Relaxed structures from a DFT study of these cases:
- the etch step (*Si)2(*SiH)SiH + F2(g) → (*Si)2SiHF + *SiHF (F2 breaking the Si-Si dimer bond; biaxially strained by +2%) on Si(100)-(2×1), with one H on each dimer atom
- the etch step F2(g) → F (on a further Si and a further Si) + F (on the site's own Si), with the surface's Si-Si parted (the first reaction of F2 near the Si-Si dimer bond of (*Si)2(*SiH)SiH; biaxially strained by +2%) on Si(100)-(2×1), with one H on each dimer atom

They can include metastable forms, forms that only their symmetry keeps from distorting, and reference structures, such as a clean host or a free molecule. Many lattices were held, and may come from another functional. Learned potentials proposed many of the starting structures, and made any amorphous part.

A slab (2 F, 24 H and 56 Si atoms), relaxed in r2SCAN+rVV10 with the first 32 atoms held:
82
Lattice="11.089 0 0 0 11.089 0 0 0 25" pbc="T T F"
H 0.822 0.822 6.005
H 6.364 0.82 6
H 1.95 1.95 6.005
H 7.497 1.953 6
H 3.594 3.594 6.005
H 9.136 3.592 6
H 4.723 4.723 6.005
H 10.269 4.725 6
H 0.82 6.364 6
H 6.366 6.366 6.005
H 1.953 7.497 6
H 7.495 7.495 6.005
H 3.592 9.136 6
H 9.139 9.139 6.005
H 4.725 10.269 6
H 10.267 10.267 6.005
Si 0 0 6.928
Si 5.545 0 6.928
Si 2.772 2.772 6.928
Si 8.317 2.772 6.928
Si 0 5.545 6.928
Si 5.545 5.545 6.928
Si 2.772 8.317 6.928
Si 8.317 8.317 6.928
Si 4.158 1.386 8.287
Si 9.703 1.386 8.287
Si 1.386 4.158 8.287
Si 6.931 4.158 8.287
Si 4.158 6.931 8.287
Si 9.703 6.931 8.287
Si 1.386 9.703 8.287
Si 6.931 9.703 8.287
Si 8.301 0.022 9.617
Si 5.551 2.754 9.62
Si 11.069 2.798 9.616
Si 8.333 5.526 9.62
Si 2.753 5.556 9.621
Si 0.025 8.299 9.617
Si 5.524 8.336 9.619
Si 2.799 11.065 9.623
Si 1.396 1.4 10.869
Si 4.153 4.154 10.898
Si 6.914 6.918 10.877
Si 9.708 9.705 10.877
Si 6.921 1.384 11.016
Si 9.708 4.163 11.031
Si 1.398 6.938 11.024
Si 4.152 9.689 11.042
Si 8.308 8.316 12.149
Si 0.027 0.013 12.16
Si 2.745 2.777 12.208
Si 5.511 5.56 12.187
Si 8.286 2.787 12.381
Si 11.084 5.578 12.401
Si 2.837 8.236 12.426
Si 5.561 11.071 12.403
Si 9.702 1.273 13.583
Si 4.151 1.501 13.631
Si 6.852 4.251 13.623
Si 9.606 7.021 13.631
Si 6.99 9.58 13.64
Si 1.312 9.702 13.58
Si 1.471 4.169 13.658
Si 4.147 6.685 13.742
Si 2.58 0.183 14.795
Si 0.145 2.58 14.784
Si 7.775 6.083 14.815
Si 6.01 7.744 14.795
Si 10.553 8.844 14.819
Si 8.818 10.533 14.817
Si 5.104 3.294 14.885
Si 3.178 4.718 15.248
F 1.294 1.304 15.351
H 10.754 2.988 16.127
H 3.002 10.821 16.145
H 5.572 2.776 16.205
H 8.149 5.717 16.215
H 5.735 8.135 16.213
H 10.925 8.502 16.223
H 8.493 10.927 16.219
F 2.592 3.462 16.251
H 3.065 5.752 16.314

A slab (2 F, 24 H and 56 Si atoms), relaxed in r2SCAN+rVV10 with the first 32 atoms held:
82
Lattice="11.089 0 0 0 11.089 0 0 0 25" pbc="T T F"
H 0.822 0.822 6.005
H 6.364 0.82 6
H 1.95 1.95 6.005
H 7.497 1.953 6
H 3.594 3.594 6.005
H 9.136 3.592 6
H 4.723 4.723 6.005
H 10.269 4.725 6
H 0.82 6.364 6
H 6.366 6.366 6.005
H 1.953 7.497 6
H 7.495 7.495 6.005
H 3.592 9.136 6
H 9.139 9.139 6.005
H 4.725 10.269 6
H 10.267 10.267 6.005
Si 0 0 6.928
Si 5.545 0 6.928
Si 2.772 2.772 6.928
Si 8.317 2.772 6.928
Si 0 5.545 6.928
Si 5.545 5.545 6.928
Si 2.772 8.317 6.928
Si 8.317 8.317 6.928
Si 4.158 1.386 8.287
Si 9.703 1.386 8.287
Si 1.386 4.158 8.287
Si 6.931 4.158 8.287
Si 4.158 6.931 8.287
Si 9.703 6.931 8.287
Si 1.386 9.703 8.287
Si 6.931 9.703 8.287
Si 8.297 0.019 9.616
Si 5.57 2.746 9.619
Si 11.083 2.792 9.621
Si 8.321 5.528 9.62
Si 2.748 5.569 9.62
Si 0.023 8.293 9.618
Si 5.525 8.324 9.62
Si 2.789 11.083 9.62
Si 1.41 1.41 10.907
Si 4.16 4.159 10.864
Si 6.906 6.908 10.907
Si 9.703 9.702 10.865
Si 6.936 1.381 11.038
Si 9.705 4.162 11.004
Si 1.383 6.933 11.043
Si 4.155 9.701 11.004
Si 0.004 0.004 12.153
Si 2.814 2.814 12.215
Si 5.506 5.502 12.217
Si 8.313 8.312 12.155
Si 8.349 2.775 12.39
Si 11.057 5.543 12.401
Si 2.772 8.347 12.4
Si 5.542 11.055 12.389
Si 9.789 1.299 13.627
Si 4.098 1.42 13.633
Si 1.426 4.096 13.64
Si 6.896 4.218 13.636
Si 4.22 6.889 13.641
Si 9.614 7.021 13.639
Si 7.015 9.614 13.63
Si 1.293 9.79 13.637
Si 2.24 0.525 14.829
Si 0.524 2.238 14.825
Si 7.79 6.076 14.832
Si 6.076 7.79 14.829
Si 10.548 8.856 14.827
Si 8.841 10.562 14.81
Si 5.659 2.656 14.913
Si 2.678 5.636 14.931
F 1.587 6.727 15.44
H 6.635 1.679 15.479
H 2.59 0.172 16.236
H 0.168 2.585 16.232
F 4.954 3.361 16.179
H 3.257 5.056 16.163
H 8.14 5.726 16.24
H 5.727 8.147 16.235
H 10.868 8.542 16.246
H 8.484 10.921 16.212

A slab (2 F, 24 H and 56 Si atoms), relaxed in r2SCAN+rVV10 with the first 32 atoms held:
82
Lattice="11.089 0 0 0 11.089 0 0 0 25" pbc="T T F"
H 0.822 0.822 6.005
H 6.364 0.82 6
H 1.95 1.95 6.005
H 7.497 1.953 6
H 3.594 3.594 6.005
H 9.136 3.592 6
H 4.723 4.723 6.005
H 10.269 4.725 6
H 0.82 6.364 6
H 6.366 6.366 6.005
H 1.953 7.497 6
H 7.495 7.495 6.005
H 3.592 9.136 6
H 9.139 9.139 6.005
H 4.725 10.269 6
H 10.267 10.267 6.005
Si 0 0 6.928
Si 5.545 0 6.928
Si 2.772 2.772 6.928
Si 8.317 2.772 6.928
Si 0 5.545 6.928
Si 5.545 5.545 6.928
Si 2.772 8.317 6.928
Si 8.317 8.317 6.928
Si 4.158 1.386 8.287
Si 9.703 1.386 8.287
Si 1.386 4.158 8.287
Si 6.931 4.158 8.287
Si 4.158 6.931 8.287
Si 9.703 6.931 8.287
Si 1.386 9.703 8.287
Si 6.931 9.703 8.287
Si 8.296 0.02 9.617
Si 5.569 2.747 9.621
Si 11.084 2.79 9.62
Si 8.321 5.527 9.62
Si 2.749 5.568 9.62
Si 0.022 8.293 9.617
Si 5.527 8.322 9.619
Si 2.79 11.084 9.619
Si 1.413 1.412 10.909
Si 4.16 4.159 10.869
Si 6.904 6.904 10.909
Si 9.703 9.702 10.865
Si 6.935 1.382 11.041
Si 9.702 4.158 11
Si 1.382 6.934 11.04
Si 4.16 9.704 11
Si 0.005 0.005 12.151
Si 2.814 2.816 12.223
Si 5.504 5.503 12.225
Si 8.311 8.311 12.154
Si 8.348 2.777 12.394
Si 11.056 5.539 12.393
Si 2.777 8.349 12.392
Si 5.54 11.057 12.393
Si 9.791 1.298 13.63
Si 4.098 1.423 13.642
Si 1.421 4.098 13.644
Si 6.892 4.217 13.646
Si 4.217 6.894 13.645
Si 9.612 7.013 13.632
Si 7.015 9.611 13.633
Si 1.3 9.792 13.63
Si 2.239 0.525 14.834
Si 0.523 2.238 14.833
Si 7.79 6.076 14.837
Si 6.074 7.791 14.838
Si 10.556 8.848 14.812
Si 8.847 10.556 14.814
Si 5.704 2.609 14.917
Si 2.608 5.704 14.915
H 6.721 1.593 15.325
H 1.591 6.719 15.323
H 2.584 0.164 16.24
H 0.162 2.583 16.24
H 8.148 5.731 16.244
H 5.729 8.151 16.242
H 10.905 8.505 16.221
H 8.499 10.905 16.221
F 5.108 3.206 16.28
F 3.207 5.106 16.277
